Crystal	Space group	Case	Functional	Remark	Result
InGaZnO4	-	Mg migration by the interstitial mechanism, ordered crystalline, charge +2	RPA+ on r2SCAN's orbitals	this method missed its lab check	[0 1 0] migration barrier 0.84 eV
Ni3Cu (001) surface	P4/mmm	Cu-terminated, with Ni beneath	DFT-r2SCAN	-	vacuum work function 4.6 eV
BiMgO3 (010) surface	P21/c	O-terminated, with 2 O beneath	DFT-r2SCAN	-	depth of empty surface states below the conduction band minimum 0.24 eV; average surface stress (fxx + fyy)/2 (positive in tension) 3.6 N/m
Y2MgSe4	Fd-3m	Fe on Mg's site	r2SCAN+rVV10 with HSE06 band edges	-	ZPL (e⁻ capture at q = +1) 1.24 eV; lattice relaxation energy for electron capture by the +1 charge state 0.39 eV; mean phonon energy ħω for electron capture at q = +1 25 meV; Huang–Rhys factor (lower bound) for electron capture in the +1 charge state 15.7; classical barrier for electron capture by multiphonon emission at a center of charge +1 0.45 eV; luminescence band maximum for radiative capture of an electron by the defect with charge +1 0.84 eV